First-principles data

Mg$_3$CdTe$_4$ in P-43m, -0.5% strain applied along the [111] axis by r²SCAN -> lowest optical phonon frequency at Γ (imaginary shown as negative) 45.89 cm-1, direction-averaged lattice contribution to the thermal conductivity at 300 K 7.448 W/m-K, κ$_{ph}$(300 K) perpendicular to the c axis 7.456 W/m-K, κ$_L$,c(300 K) 7.432 W/m-K, average lattice thermal conductivity of the isotopically pure crystal at 300 K 7.670 W/m-K
CaLaPdZn2 in Imm2, -1.2% biaxial strain in the (100) plane by GGA-PBEsol -> lowest optical phonon frequency at Γ (imaginary shown as negative) 76.22 cm-1